First-principles data

We ran RPBE//r2SCAN+rVV10 on the etch step (*Si)2(*SiF)GeF + F(g) → (*Si)(*SiF)GeF2 + *Si• (F• breaking the Ge-Si back bond, from the Ge side; Ge in place of the reacting Si atom) on Si(100)-(2×1), with one F on each dimer atom (1.18 nm² cell) (remark: not checked against measurements; its electronic state is in doubt) and found that its reaction energy (from the separated reactants to the product) is -2.61 eV. We ran RPBE//rev-vdW-DF2 on the reaction CH3OH* → CH3O* + H* on Mo(110) precovered with 2.9 (CH3)3CN per nm² (1.75 nm² cell) (remark: not checked against measurements) and found that its reaction energy (each species adsorbed separately) is -1.31 eV.